Simulation summary

Mg3SiS4Br2 in P21, species: SiBr4
functional: r²SCAN
energy to give off solid SiBr4: 1.58 eV per formula unit of SiBr₄
first-step weight loss due to SiBr4 release: 44.7 %